Simulation summary

PBEsol on HSE06 geometries run on wurtzite AlN in P63mc, Y on Al's site next to a vacancy of N, charge 0, spin 1/2, about Cs symmetry, nucleus: Al with 3 N at 1.86 to 1.93 Å, 2.98 Å from the atom with the most spin, mean of 2 alike (remark: the isotropic part lacks core polarization) finished: isotropic ²⁷Al HFCC = 38.4 MHz, ²⁷Al dipolar hyperfine coupling b (A∥ = a_iso + 2b) = 5.86 MHz